DFT results

Cd2Zn3S4Se [R3m] / Stillinger-Weber (force field) / K0 80 GPa
Ta₃VSe₁₀ [No. 81] / PET-MAD-S 1.6 (machine-learned potential) / K0 28 GPa
TaCo₂Ag [No. 123] / PET-OMat-S (machine-learned potential) / K0 203 GPa
zinc-blende CdTe [F-43m] / PET-OMAD-S (machine-learned potential) / K0 41 GPa; vs expt.: bulk modulus = 42.5 GPa (zincblende, ultrasonic)
Ta₂CrN₃ [No. 71] / SevenNet-l3i5 (machine-learned potential) / K0 328 GPa
TaMoCo6 [P4/mmm] / MACE-MPA-0 (machine-learned potential) / K0 228 GPa
CaMg2Sb2 [P-3m1] / PBEsol / K0 43 GPa
Mn₂Fe₄HgGe [No. 166] / SevenNet-l3i5 (machine-learned potential) (remark: not the ground state; doubtful: it relaxed to a cell whose proportions differ from the given one's by over 8%) / K0 160 GPa
anti-Ruddlesden-Popper Ca4Sb2O [I4/mmm] / PBEsol / K0 54 GPa
Cs (cesium) [No. 229] / PBEsol / K0 2 GPa; vs expt.: bulk modulus = 2 GPa (300 K)
In₂GaScAs₄ [No. 156] / MACE-MPA-0+D3(BJ) (machine-learned potential) / K0 57 GPa
NbNiSi [F-43m] / PBE / K0 176 GPa